With r2SCAN molecular dynamics, we obtain for the recoil ejection of HF from the surface of α-cristobalite SiO2(101) with 4.9 F per nm², then modified (added HF: 4.9 per nm²) (kick along the outward normal to the group HF as a whole, which has no covalent bonds to the surface and whose F lies 1.21 Å below the highest atom, 1.63 nm² cell at 0 K) (remark: not checked against measurements; may be off, as the trajectory didn't conserve energy well) a residual outward E_trans of escaped HF (est., E_recoil = 1.106 eV) of 0.02 eV.